Relaxed structures from a DFT study of interstitial As in Mg3CdTe4 (P-43m)

They can include metastable forms and reference structures, such as a clean host or a free molecule. Learned potentials proposed many of the starting structures, and made any amorphous part.

A periodic cell (AsCd6Mg18Te24, charge -3), relaxed in r2SCAN+rVV10:
49
Lattice="6.4584 -6.4584 6.4584 6.4584 -6.4584 -6.4584 6.4584 12.9167 0" pbc="T T T"
Te 7.722 -5.187 -5.138
Te 11.192 4.665 -4.924
Te 8.232 1.48 -4.578
Mg 9.873 6.526 -3.31
As 9.693 -3.233 -3.206
Mg 12.914 3.231 -3.216
Mg 9.634 -5.932 -3.13
Mg 7.001 -3.247 -3.148
Mg 12.38 -3.211 -3.146
Mg 9.74 -0.527 -3.132
Te 8.215 4.85 -1.819
Te 8.117 -8.008 -1.66
Te 4.966 -4.743 -1.651
Te 14.413 -1.714 -1.656
Te 11.261 1.552 -1.654
Te 4.684 1.801 -1.524
Te 11.621 -5.185 -1.204
Te 7.76 -1.279 -1.207
Mg 9.694 -3.229 -0.466
Cd 6.697 6.727 -0.338
Mg 9.773 -9.609 -0.046
Cd 6.492 -6.423 0.03
Mg 15.975 -3.401 -0.026
Mg 3.399 -3.057 -0.027
Cd 12.891 -0.034 0.03
Mg 9.601 3.152 -0.046
Cd 13.187 -6.791 0.341
Cd 6.191 0.32 0.335
Mg 3.228 3.233 0.553
Te 5.19 5.191 1.322
Te 14.623 1.625 1.548
Te 11.208 4.841 1.545
Te 8.176 8.259 1.53
Te 8.171 -4.746 1.568
Te 11.21 -1.708 1.569
Te 11.367 -8.298 1.855
Te 4.685 -1.483 1.882
Te 8.007 1.837 1.85
Mg 12.915 3.236 3.041
Mg 9.499 6.397 3.143
Mg 9.783 -6.384 3.195
Mg 12.877 -3.28 3.219
Mg 6.497 -3.183 3.219
Mg 9.594 -0.07 3.195
Te 11.237 1.717 4.633
Te 14.598 4.748 4.635
Te 11.159 8.063 4.643
Te 8.234 -1.802 4.931
Cd 12.677 6.187 6.124

A periodic cell (AsCd6Mg18Te24, charge -1), relaxed in r2SCAN+rVV10 with forces of up to 0.24 eV/Å left:
49
Lattice="6.4584 -6.4584 6.4584 6.4584 -6.4584 -6.4584 6.4584 12.9167 0" pbc="T T T"
Te 8.108 1.527 -4.856
Te 11.187 4.698 -4.927
Te 9.064 -3.892 -4.6
As 7.216 -5.735 -4.304
Mg 6.466 -3.476 -3.253
Mg 12.68 -3.302 -3.277
Mg 9.64 -0.165 -3.261
Mg 9.767 6.411 -3.271
Mg 9.45 -6.492 -3.219
Mg 12.814 3.245 -3.206
Te 4.88 1.571 -1.808
Te 14.44 -1.734 -1.707
Te 11.193 1.56 -1.665
Te 8.093 4.807 -1.719
Te 7.975 -1.67 -1.578
Te 11.237 -4.978 -1.545
Te 14.511 4.654 -1.496
Te 11.14 8.085 -1.518
Mg 3.537 3.53 -0.431
Cd 6.638 6.649 -0.152
Mg 16.058 -3.318 -0.081
Cd 12.882 -0.045 -0.069
Mg 9.626 3.199 -0.054
Cd 12.91 -6.572 0.034
Mg 9.637 -3.278 -0.031
Mg 3.165 -3.145 0.041
Cd 6.409 0.008 0.013
Mg 16.162 3.076 0.035
Cd 12.856 6.411 -0.041
Te 5.019 5.047 1.486
Te 11.319 -8.251 1.636
Te 8.041 -4.874 1.607
Te 11.246 -1.666 1.587
Te 14.525 1.51 1.627
Te 8.003 1.689 1.61
Te 11.208 4.778 1.597
Te 4.737 -1.557 1.658
Te 8.081 8.179 1.683
Mg 9.698 -6.532 3.107
Mg 6.375 -3.251 3.133
Mg 12.955 -3.256 3.11
Mg 9.64 0.027 3.103
Mg 12.898 3.196 3.124
Mg 9.587 6.384 3.185
Te 8.03 -1.602 4.653
Te 11.254 1.627 4.72
Te 14.542 4.776 4.699
Te 11.225 8.032 4.709
Cd 12.915 6.427 6.298

A periodic cell (AsCd6Mg18Te24, charge +1), relaxed in r2SCAN+rVV10 with forces of up to 0.11 eV/Å left:
49
Lattice="6.4584 -6.4584 6.4584 6.4584 -6.4584 -6.4584 6.4584 12.9167 0" pbc="T T T"
As 12.196 7.162 -5.385
Te 11.178 -1.725 -4.8
Te 8.157 1.729 -4.816
Te 8.107 -4.884 -4.508
Te 11.314 4.819 -4.48
Mg 9.669 0.008 -3.241
Mg 6.448 -3.157 -3.05
Mg 13.088 3.147 -3.053
Mg 9.783 -6.62 -3.033
Mg 9.589 6.482 -3.019
Te 14.595 -1.628 -1.666
Te 4.768 1.642 -1.67
Te 11.315 -4.806 -1.61
Te 8.12 -1.56 -1.562
Te 11.273 1.618 -1.642
Te 4.837 -4.831 -1.529
Te 8.01 4.791 -1.532
Te 8.214 -8.212 -1.439
Cd 12.89 -0.064 -0.063
Cd 6.508 -6.499 0.01
Cd 13.049 -6.378 -0.038
Mg 9.722 -3.199 0.006
Mg 16.214 -3.117 0.027
Cd 6.465 0.121 -0.034
Mg 3.139 3.135 0.012
Mg 9.684 3.198 0.005
Cd 6.276 6.394 -0.006
Mg 9.91 -9.881 0.116
Mg 9.692 9.668 0.087
Te 7.952 8.081 1.533
Te 11.484 -8.113 1.564
Te 8.147 -4.835 1.601
Te 4.815 -1.524 1.555
Te 14.601 1.473 1.575
Te 11.309 4.78 1.605
Te 11.29 -1.612 1.651
Te 8.099 1.644 1.663
Mg 6.55 -3.084 3.028
Mg 9.562 6.402 3.015
Mg 9.844 -6.474 3.052
Mg 12.921 3.068 3.071
Mg 12.901 -3.21 3.238
Mg 9.698 0.017 3.242
Mg 6.468 3.23 3.231
Te 4.649 -4.628 4.331
Te 8.344 -8.342 4.486
Te 8.119 -1.659 4.814
Te 11.262 1.694 4.827
Cd 12.978 6.383 5.217

A periodic cell (AsCd6Mg18Te24, charge +3), relaxed in r2SCAN+rVV10 with forces of up to 0.13 eV/Å left:
49
Lattice="6.4584 -6.4584 6.4584 6.4584 -6.4584 -6.4584 6.4584 12.9167 0" pbc="T T T"
Cd 6.413 -6.321 -6.313
Te 8.241 -4.767 -4.795
Te 8.17 1.657 -4.755
Te 11.398 4.768 -4.835
Mg 9.819 0.005 -3.285
Mg 9.735 6.304 -3.284
Mg 9.82 -6.452 -3.154
Mg 3.262 -3.226 -3.236
As 6.6 -3.199 -3.246
Mg 12.99 3.149 -3.237
Mg 6.507 3.248 -3.212
Te 8.145 -8.097 -1.702
Te 8.181 -1.651 -1.658
Te 4.895 -4.837 -1.622
Te 11.379 -4.801 -1.617
Te 14.665 -1.674 -1.624
Te 1.65 -1.619 -1.636
Te 11.343 1.625 -1.622
Te 4.884 1.655 -1.61
Te 8.157 4.809 -1.627
Mg 16.177 3.177 -0.154
Cd 13.187 -6.303 -0.121
Cd 12.867 -0.169 -0.134
Mg 9.801 -3.257 0.022
Mg 16.218 -3.267 0.014
Cd 6.507 0.02 -0.013
Mg 9.717 3.19 -0.017
Mg 3.379 3.343 -0.008
Cd 6.545 6.45 -0.014
Cd 6.677 -6.629 0.143
Mg 3.26 -3.182 0.133
Te 11.295 -8.04 1.583
Te 8.117 -4.764 1.612
Te 4.883 -1.58 1.631
Te 8.161 1.592 1.612
Te 14.592 1.631 1.631
Te 11.284 4.824 1.597
Te 8.174 8.055 1.633
Te 11.327 -1.639 1.658
Te 4.961 4.829 1.659
Mg 6.486 -3.181 3.217
Mg 9.728 -0.008 3.229
Mg 6.578 3.211 3.214
Mg 12.798 3.208 3.232
Mg 9.737 6.439 3.237
Mg 9.699 -6.296 3.262
Te 4.922 -4.844 4.78
Te 8.158 -1.671 4.816
Te 11.315 1.581 4.851

A periodic cell (AsCd6Mg18Te24, charge +5), relaxed in r2SCAN+rVV10:
49
Lattice="6.4584 -6.4584 6.4584 6.4584 -6.4584 -6.4584 6.4584 12.9167 0" pbc="T T T"
Te 11.464 4.726 -4.787
Te 8.125 -4.735 -4.718
Te 8.14 1.671 -4.708
Mg 9.71 6.27 -3.398
Mg 9.833 0.01 -3.339
As 6.618 -3.214 -3.166
Mg 13.09 3.093 -3.228
Mg 6.481 3.312 -3.216
Mg 9.82 -6.463 -3.065
Te 4.984 -4.756 -1.668
Te 11.363 1.588 -1.669
Te 8.207 -8.143 -1.622
Te 11.39 -4.762 -1.642
Te 14.715 -1.696 -1.618
Te 8.076 -1.644 -1.629
Te 4.847 1.743 -1.557
Te 8.165 4.877 -1.647
Cd 13.289 -6.175 -0.213
Cd 12.852 -0.231 -0.209
Mg 16.215 3.036 -0.164
Mg 9.723 3.178 -0.127
Mg 9.822 -3.295 0.041
Cd 6.41 0.113 0.049
Mg 3.344 3.447 0.028
Cd 6.506 6.46 -0.031
Mg 16.23 -3.273 0.069
Cd 19.226 0.097 0.116
Mg 3.197 -3.061 0.154
Cd 13.164 6.189 0.21
Te 8.147 -4.821 1.597
Te 11.3 -1.613 1.624
Te 8.211 1.59 1.554
Te 14.556 1.614 1.604
Te 11.237 4.787 1.552
Te 8.225 8.023 1.56
Te 11.502 -8.164 1.74
Te 4.858 -1.541 1.656
Te 4.99 4.82 1.684
Mg 6.519 -3.18 3.176
Mg 9.73 -0.001 3.224
Mg 6.65 3.204 3.19
Mg 12.718 3.184 3.21
Mg 16.058 3.235 3.212
Mg 9.741 6.41 3.212
Mg 9.679 -6.244 3.384
Te 4.96 -4.868 4.715
Te 8.135 -1.653 4.801
Te 14.512 4.859 4.803
Te 11.279 1.584 4.866

A periodic cell (AsCd6Mg18Te24, charge -2, atomic moments summing to 0.5 μB), relaxed in r2SCAN+rVV10 with forces of up to 0.10 eV/Å left:
49
Lattice="6.4584 -6.4584 6.4584 6.4584 -6.4584 -6.4584 6.4584 12.9167 0" pbc="T T T"
Te 7.81 -5.146 -5.138
Te 11.246 4.709 -4.936
Te 8.211 1.508 -4.633
Mg 9.872 6.526 -3.324
Mg 6.865 -3.259 -3.188
Mg 9.759 -0.391 -3.178
Mg 12.919 3.228 -3.235
Mg 9.57 -5.963 -3.076
Mg 12.39 -3.16 -3.091
As 9.519 -3.084 -3.102
Te 8.242 4.827 -1.827
Te 8.109 -8.028 -1.657
Te 14.434 -1.715 -1.651
Te 11.277 1.563 -1.657
Te 4.952 -4.759 -1.643
Te 4.721 1.768 -1.534
Te 11.569 -5.138 -1.255
Te 7.82 -1.32 -1.232
Mg 9.694 -3.247 -0.28
Cd 6.711 6.647 -0.33
Mg 9.765 -9.63 -0.049
Cd 6.477 -6.453 0.028
Mg 16.027 -3.363 -0.023
Mg 3.375 -3.096 -0.007
Cd 12.909 -0.033 0.017
Mg 9.613 3.146 -0.039
Cd 13.181 -6.754 0.266
Cd 6.198 0.307 0.357
Mg 3.183 3.283 0.428
Te 5.161 5.1 1.329
Te 14.622 1.62 1.548
Te 8.156 8.203 1.54
Te 8.143 -4.786 1.599
Te 11.239 -1.689 1.594
Te 11.214 4.819 1.559
Te 11.368 -8.256 1.796
Te 8.002 1.832 1.847
Te 4.678 -1.489 1.871
Mg 12.911 3.206 3.055
Mg 9.783 -6.407 3.207
Mg 12.896 -3.272 3.225
Mg 6.467 -3.199 3.208
Mg 9.619 -0.036 3.187
Mg 9.53 6.39 3.156
Te 14.624 4.711 4.628
Te 11.26 1.686 4.679
Te 11.185 8.05 4.671
Te 8.214 -1.775 4.868
Cd 12.763 6.193 6.107

A periodic cell (AsCd6Mg18Te24, atomic moments summing to 0.5 μB), relaxed in r2SCAN+rVV10 with forces of up to 0.19 eV/Å left:
49
Lattice="6.4584 -6.4584 6.4584 6.4584 -6.4584 -6.4584 6.4584 12.9167 0" pbc="T T T"
Te 8.095 1.53 -4.857
Te 11.163 4.67 -4.925
Te 8.952 -3.962 -4.609
As 7.184 -5.763 -4.325
Mg 12.794 -3.258 -3.265
Mg 9.669 -0.092 -3.252
Mg 9.707 6.38 -3.291
Mg 12.819 3.201 -3.248
Mg 9.553 -6.502 -3.115
Mg 6.438 -3.347 -3.145
Te 4.863 1.565 -1.786
Te 14.475 -1.695 -1.686
Te 11.224 1.576 -1.651
Te 8.077 4.793 -1.707
Te 11.279 -4.912 -1.569
Te 8.022 -1.631 -1.577
Te 11.165 8.048 -1.575
Te 14.496 4.67 -1.549
Mg 3.517 3.535 -0.451
Mg 16.05 -3.343 -0.097
Mg 9.644 3.21 -0.057
Cd 6.594 6.597 -0.131
Cd 12.909 -6.561 0.023
Mg 9.654 -3.266 -0.022
Cd 6.407 0.022 0.024
Cd 12.885 -0.043 -0.044
Mg 16.152 3.099 0.016
Cd 12.864 6.401 -0.03
Mg 9.634 9.738 0.007
Te 4.963 4.981 1.509
Te 11.306 -8.232 1.63
Te 8.047 -4.869 1.586
Te 11.256 -1.672 1.596
Te 4.723 -1.565 1.64
Te 14.526 1.54 1.618
Te 8.03 1.682 1.599
Te 11.222 4.782 1.6
Te 8.091 8.145 1.649
Mg 9.679 -6.518 3.117
Mg 6.385 -3.252 3.118
Mg 12.947 -3.266 3.121
Mg 9.652 0.024 3.103
Mg 12.892 3.189 3.14
Mg 9.614 6.397 3.184
Te 8.016 -1.594 4.649
Te 11.257 1.609 4.728
Te 14.543 4.776 4.713
Te 11.235 8.056 4.716
Cd 12.83 6.356 6.265

A periodic cell (AsCd6Mg18Te24, charge +2, atomic moments summing to 0.5 μB), relaxed in r2SCAN+rVV10:
49
Lattice="6.4584 -6.4584 6.4584 6.4584 -6.4584 -6.4584 6.4584 12.9167 0" pbc="T T T"
Te 7.975 -4.852 -4.886
Te 8.092 1.676 -4.793
Te 11.284 4.84 -4.794
As 9.978 -3.503 -3.53
Mg 9.657 -6.581 -3.211
Mg 6.352 -3.193 -3.176
Mg 9.668 0.077 -3.17
Mg 12.898 3.232 -3.213
Mg 9.687 6.49 -3.23
Te 8.131 4.79 -1.659
Te 1.687 -1.671 -1.647
Te 8.052 -1.602 -1.602
Te 14.548 -1.606 -1.59
Te 4.84 1.618 -1.647
Te 11.29 1.65 -1.608
Te 17.703 1.666 -1.634
Te 14.511 4.819 -1.605
Te 11.264 8.083 -1.601
Te 11.318 -4.87 -1.511
Cd 6.678 6.659 -0.23
Mg 3.233 3.236 -0.15
Mg 16.143 -3.195 0.031
Cd 12.912 0.028 0.024
Mg 9.719 3.249 0.026
Mg 16.094 3.217 0.013
Cd 12.887 6.455 0.022
Mg 9.692 9.669 0.038
Mg 9.637 -3.184 0.1
Cd 6.417 0.039 0.06
Cd 13.096 -6.634 0.196
Te 11.222 -8.087 1.637
Te 8.059 -4.828 1.645
Te 4.818 -1.633 1.644
Te 11.282 -1.606 1.646
Te 8.105 1.642 1.624
Te 4.879 4.941 1.569
Te 14.537 1.637 1.657
Te 11.279 4.838 1.665
Te 8.085 8.104 1.674
Mg 9.661 -6.424 3.23
Mg 6.433 -3.245 3.222
Mg 12.884 -3.199 3.237
Mg 9.704 0.03 3.215
Mg 6.59 3.234 3.249
Mg 12.912 3.236 3.223
Mg 9.676 6.445 3.239
Te 8.082 -1.615 4.769
Te 11.244 1.672 4.833
Cd 12.736 6.252 6.226

A periodic cell (AsCd6Mg18Te24, charge +4, atomic moments summing to 0.6 μB), relaxed in r2SCAN+rVV10:
49
Lattice="6.4584 -6.4584 6.4584 6.4584 -6.4584 -6.4584 6.4584 12.9167 0" pbc="T T T"
Cd 6.359 -6.343 -6.334
Te 8.192 -4.762 -4.783
Te 11.417 4.743 -4.82
Te 8.152 1.666 -4.742
Mg 9.834 0.021 -3.321
Mg 9.723 6.293 -3.341
As 6.617 -3.208 -3.219
Mg 13.021 3.126 -3.231
Mg 6.502 3.282 -3.214
Mg 9.814 -6.467 -3.12
Te 8.166 -8.12 -1.664
Te 4.947 -4.79 -1.662
Te 8.141 -1.643 -1.657
Te 11.381 -4.804 -1.622
Te 14.681 -1.681 -1.624
Te 11.343 1.612 -1.634
Te 4.882 1.693 -1.587
Te 8.166 4.842 -1.633
Cd 12.858 -0.193 -0.161
Cd 13.222 -6.278 -0.147
Mg 16.191 3.119 -0.146
Mg 9.716 3.19 -0.052
Mg 9.812 -3.283 0.026
Mg 16.216 -3.273 0.026
Cd 6.47 0.052 0.014
Mg 3.378 3.388 0
Cd 6.527 6.45 -0.019
Mg 3.237 -3.132 0.144
Cd 6.685 -6.658 0.166
Te 8.138 -4.793 1.61
Te 4.878 -1.569 1.644
Te 11.31 -1.632 1.643
Te 8.179 1.59 1.591
Te 14.566 1.631 1.625
Te 11.258 4.825 1.58
Te 8.186 8.048 1.6
Te 11.399 -8.1 1.661
Te 4.979 4.819 1.675
Mg 6.509 -3.184 3.207
Mg 9.734 0.002 3.226
Mg 6.605 3.197 3.214
Mg 12.761 3.216 3.229
Mg 16.11 3.233 3.224
Mg 9.726 6.439 3.228
Mg 9.705 -6.279 3.32
Te 8.091 -8.062 4.822
Te 4.931 -4.846 4.752
Te 8.16 -1.666 4.805
Te 11.306 1.584 4.856

A periodic cell (AsCd6Mg18Te24, charge +2, atomic moments summing to 0.5 μB), relaxed in r2SCAN+rVV10 with forces of up to 0.15 eV/Å left:
49
Lattice="6.4584 -6.4584 6.4584 6.4584 -6.4584 -6.4584 6.4584 12.9167 0" pbc="T T T"
Te 11.246 -1.493 -4.879
Te 8.14 -4.87 -4.772
Te 11.232 4.733 -4.845
Mg 9.779 -6.914 -3.35
Mg 6.401 -3.028 -3.304
Mg 9.646 0.163 -3.344
Mg 12.881 3.096 -3.342
Mg 9.694 6.421 -3.276
As 8.387 -4.886 -2.045
Te 4.976 -4.879 -1.768
Te 11.139 -4.796 -1.77
Te 1.708 -1.631 -1.675
Te 14.507 -1.611 -1.683
Te 8.058 -1.451 -1.72
Te 11.248 1.648 -1.651
Te 4.733 1.707 -1.672
Te 14.532 4.617 -1.67
Te 8.102 4.817 -1.671
Mg 16.092 -3.234 -0.097
Cd 6.498 6.495 -0.086
Mg 9.761 9.603 -0.129
Cd 12.869 -6.525 -0.025
Mg 9.676 -2.969 -0.021
Cd 12.914 0.036 -0.042
Cd 6.425 0.167 -0.044
Mg 16.175 3.075 -0.025
Mg 9.663 3.237 -0.017
Mg 3.256 3.361 -0.014
Cd 12.884 6.299 -0.024
Te 8.152 -4.842 1.4
Te 4.977 -1.757 1.446
Te 11.167 -8.075 1.543
Te 14.414 -4.763 1.512
Te 11.286 -1.542 1.643
Te 14.549 1.611 1.639
Te 11.26 4.793 1.643
Te 8.169 8.081 1.552
Te 8.05 1.683 1.652
Mg 6.541 -3.321 3.123
Mg 6.414 3.374 3.1
Mg 9.664 -6.399 3.164
Mg 12.878 -3.181 3.212
Mg 9.662 0.049 3.233
Mg 12.936 3.232 3.216
Mg 9.697 6.465 3.221
Te 4.937 -4.863 4.795
Te 8.034 -1.642 4.763
Te 11.283 1.659 4.791
Cd 12.84 6.253 6.406

A periodic cell (AsCd6Mg18Te24, charge +1), relaxed in r2SCAN+rVV10 with forces of up to 0.10 eV/Å left:
49
Lattice="6.4584 -6.4584 6.4584 6.4584 -6.4584 -6.4584 6.4584 12.9167 0" pbc="T T T"
Te 8.037 -4.679 -4.931
Te 8.435 1.622 -4.882
Te 11.307 4.844 -4.765
Mg 9.542 -6.385 -3.356
Mg 6.389 -3.152 -3.286
Mg 9.939 -0.058 -3.192
Mg 12.972 3.224 -3.244
Mg 9.72 6.465 -3.18
Te 11.118 -4.702 -1.78
Te 8.062 -8.006 -1.658
Te 8.07 -1.55 -1.743
Te 4.874 1.618 -1.651
Te 8.159 4.696 -1.716
Te 11.241 -11.195 -1.611
Te 4.839 -4.775 -1.624
Te 14.683 -1.661 -1.642
Te 11.424 1.615 -1.587
Te 7.989 11.32 -1.51
Mg 9.543 -3.167 -0.052
Mg 16.405 -3.174 -0.124
Cd 6.44 -6.4 0.025
Mg 3.247 -3.182 0.003
Cd 12.987 -0.115 -0.011
Cd 6.495 0.007 -0.006
Cd 19.28 0.072 0.04
Mg 15.919 3.149 -0.04
Mg 9.774 3.207 -0.016
Mg 3.399 3.288 0.037
Cd 6.635 6.374 -0.023
Cd 11.852 -6.527 0.061
As 14.236 -7.264 0.711
Te 11.336 -1.779 1.547
Te 4.8 -1.538 1.635
Te 8.206 1.577 1.602
Te 11.322 4.83 1.636
Te 8.152 8.097 1.618
Te 8.008 -4.695 1.687
Te 14.507 1.521 1.67
Te 5.064 4.766 1.681
Te 10.742 -8.26 1.892
Mg 9.978 0.078 3.085
Mg 12.963 -3.352 3.15
Mg 12.993 3.262 3.207
Mg 9.746 6.488 3.205
Mg 6.368 -3.105 3.28
Mg 6.659 3.145 3.262
Mg 9.466 -6.328 3.401
Te 8.383 -1.587 4.699
Te 11.472 1.583 4.815

A periodic cell (AsCd6Mg18Te24, charge +1), relaxed in r2SCAN+rVV10 with forces of up to 0.14 eV/Å left:
49
Lattice="6.4584 -6.4584 6.4584 6.4584 -6.4584 -6.4584 6.4584 12.9167 0" pbc="T T T"
Te 8.431 -4.822 -4.833
Te 11.26 -1.637 -4.779
Te 8.05 1.537 -4.777
Te 10.804 4.687 -4.662
Mg 6.521 -3.322 -3.289
Mg 12.904 3.36 -3.347
Mg 9.723 0.017 -3.176
Mg 9.894 -6.513 -3.146
Mg 9.483 6.545 -3.098
Te 17.403 1.889 -1.907
Te 8.03 -7.98 -1.694
Te 4.88 -4.873 -1.691
Te 8.143 -1.722 -1.687
Te 1.896 -1.622 -1.662
Te 4.951 1.612 -1.672
Te 11.323 1.726 -1.675
Te 11.393 -4.839 -1.565
Te 14.485 -1.572 -1.642
Te 8.009 4.835 -1.538
Mg 15.925 -3.331 -0.055
Cd 18.186 0.104 -0.096
Mg 3.407 3.284 -0.139
Cd 12.951 -6.553 0.032
Cd 6.444 -6.441 0.038
Mg 3.391 -3.29 0.014
Mg 9.743 -3.246 0
Cd 6.563 -0.046 -0.046
Cd 12.865 0.082 0.005
Mg 9.71 3.251 -0.002
Mg 15.954 3.337 -0.005
Cd 6.327 6.469 -0.002
As 1.079 -0.711 0.728
Te 7.993 8.175 1.49
Te 11.304 -8.22 1.592
Te 8.152 -4.856 1.628
Te 4.95 -1.654 1.619
Te 11.297 -1.612 1.626
Te 8.112 1.638 1.605
Te 14.458 1.741 1.695
Te 11.247 4.888 1.671
Mg 9.873 -6.399 3.132
Mg 9.47 6.479 3.081
Mg 6.574 -3.237 3.207
Mg 12.964 -3.189 3.193
Mg 9.693 0.019 3.194
Mg 6.474 3.214 3.212
Mg 12.843 3.333 3.316
Te 8.146 -1.644 4.813
Te 11.217 1.684 4.824

A periodic cell (AsCd6Mg18Te24, atomic moments summing to 0.5 μB), relaxed in r2SCAN+rVV10 with forces of up to 0.12 eV/Å left:
49
Lattice="6.4584 -6.4584 6.4584 6.4584 -6.4584 -6.4584 6.4584 12.9167 0" pbc="T T T"
Te 8.152 1.628 -4.851
Te 8.115 -4.839 -4.801
Te 11.394 4.769 -4.787
Mg 9.91 -6.362 -3.3
Mg 6.448 -3.202 -3.287
Mg 9.741 -0.055 -3.321
Mg 13.079 3.111 -3.256
Mg 9.766 6.386 -3.218
As 8.987 -8.654 -2.568
Te 4.778 -4.731 -1.673
Te 8.136 -1.649 -1.734
Te 11.304 1.534 -1.707
Te 4.842 1.656 -1.679
Te 8.173 4.717 -1.702
Te 11.312 -11.271 -1.612
Te 11.349 -4.742 -1.616
Te 14.566 -1.644 -1.576
Te 13.647 4.576 -0.768
Cd 6.473 6.336 -0.165
Cd 6.594 0.075 -0.142
Cd 12.936 -6.421 0.006
Mg 3.188 -3.168 -0.009
Mg 16.23 -3.23 0.002
Mg 9.715 -3.148 -0.026
Cd 0.032 -0.018 0.023
Cd 12.927 0.014 0.019
Mg 3.228 3.201 -0.017
Mg 9.816 3.217 -0.036
Mg 16.114 3.238 -0.001
Cd 6.212 -5.982 0.362
Te 4.957 -1.57 1.452
Te 8.079 7.961 1.452
Te 11.26 -8.057 1.586
Te 11.299 -1.612 1.647
Te 8.16 1.655 1.588
Te 4.874 4.772 1.565
Te 14.612 1.567 1.684
Te 8.166 -4.631 1.75
Te 11.175 4.889 1.768
Mg 9.697 -6.441 3.217
Mg 12.948 -3.253 3.165
Mg 9.684 0.01 3.222
Mg 12.932 3.23 3.184
Mg 6.539 3.255 3.194
Mg 6.412 -3.098 3.268
Mg 9.584 6.537 3.302
Te 8.078 -8.059 4.776
Te 11.311 1.626 4.781
Te 8.104 -1.594 4.857

A periodic cell (AsCd6Mg18Te24, atomic moments summing to 0.5 μB), relaxed in r2SCAN+rVV10:
49
Lattice="6.4584 -6.4584 6.4584 6.4584 -6.4584 -6.4584 6.4584 12.9167 0" pbc="T T T"
Te 7.186 -4.593 -5.741
Te 11.362 -1.524 -4.823
Te 11.207 4.665 -4.791
Te 8.079 1.606 -4.716
As 8.955 -4.274 -3.933
Mg 12.858 -3.234 -3.195
Mg 6.56 -3.116 -3.227
Mg 9.717 -0.008 -3.166
Mg 6.412 3.223 -3.169
Mg 12.959 3.176 -3.221
Mg 9.74 6.456 -3.241
Mg 9.806 -6.544 -3.089
Te 4.937 -4.829 -1.703
Te 8.117 4.834 -1.666
Te 14.547 -1.677 -1.64
Te 11.323 1.624 -1.601
Te 14.569 4.77 -1.609
Te 11.384 -4.849 -1.475
Te 8.084 -1.533 -1.504
Te 4.747 1.686 -1.536
Cd 6.487 6.505 -0.088
Mg 9.748 -9.733 0.007
Cd 6.496 -6.469 -0.009
Mg 3.324 -3.275 -0.041
Mg 16.061 -3.328 0.005
Mg 9.691 -3.229 0.028
Cd 12.931 -0.056 0.002
Mg 9.689 3.232 -0.03
Cd 12.984 -6.524 0.108
Cd 6.416 0.079 0.08
Mg 3.2 3.354 0.096
Te 8.071 -4.81 1.648
Te 4.832 -1.657 1.646
Te 14.596 1.568 1.595
Te 8.078 1.713 1.648
Te 11.3 4.802 1.593
Te 8.098 8.117 1.551
Te 11.227 -8.046 1.699
Te 11.281 -1.637 1.661
Mg 12.917 3.144 3.13
Mg 9.576 6.371 3.099
Mg 9.672 0.043 3.176
Mg 9.66 -6.388 3.269
Mg 6.442 -3.252 3.272
Te 14.616 4.67 4.703
Te 11.139 7.998 4.673
Te 8.108 -1.572 4.782
Te 11.257 1.648 4.787
Cd 12.631 5.955 6.132

A periodic cell (AsCd6Mg18Te24, charge -1), relaxed in r2SCAN+rVV10 with forces of up to 0.17 eV/Å left:
49
Lattice="6.4584 -6.4584 6.4584 6.4584 -6.4584 -6.4584 6.4584 12.9167 0" pbc="T T T"
Te 11.386 4.814 -4.919
Te 8.063 -4.766 -4.821
Te 8.372 2.599 -3.844
Mg 9.647 0.022 -3.393
Mg 9.658 -6.445 -3.283
Mg 9.711 6.325 -3.26
Mg 6.408 -3.198 -3.236
Mg 12.899 3.236 -3.201
Te 8.108 -8.086 -1.652
Te 11.216 -4.809 -1.681
Te 8.057 -1.573 -1.701
Te 11.259 8.067 -1.675
Te 14.638 -1.715 -1.586
Te 11.379 1.518 -1.627
Te 4.683 1.646 -1.534
Te 8.059 5.047 -1.404
Mg 9.641 -3.177 -0.069
Mg 9.696 3.175 -0.122
Mg 16.174 3.198 -0.071
Cd 12.809 -6.434 -0.027
Mg 16.157 -3.428 0.021
Cd 0.061 0.028 -0.031
Cd 6.459 0.039 -0.026
Cd 13.015 -0.043 0.012
Cd 12.892 6.443 -0.047
Mg 9.68 9.673 -0.036
Mg 3.173 3.369 0.067
Cd 6.366 6.636 0.185
As 15.115 -5.701 0.752
Te 8.089 -4.832 1.546
Te 11.221 -8.099 1.607
Te 4.808 -1.62 1.585
Te 11.204 -1.575 1.579
Te 8.135 1.623 1.598
Te 14.665 1.585 1.606
Te 11.297 4.768 1.571
Te 4.954 4.741 1.714
Te 8.163 8.147 1.728
Mg 6.448 -3.261 3.128
Mg 13.03 3.232 3.118
Mg 9.677 -6.416 3.189
Mg 9.717 6.368 3.223
Mg 9.684 0.034 3.26
Mg 6.562 3.158 3.279
Mg 12.556 -2.886 3.572
Te 8.06 -1.696 4.705
Te 11.427 1.671 4.702
Te 8.124 -8.079 4.777
Te 4.857 -4.853 4.759
